First-principles data

Crystal, Space group, Case, Functional, Calculated smallest direct gap [eV]
SrZn2As2, I4/mmm, -, sX-LDA, 1.032
RbO2Cl, Cmcm, -1% (001) biaxial strain, DFT-LDA, 2.628